DFT results

MS2 gives cubic Cs3SO4Br in P-43m an atomic volume of 31.0 Å3/atom.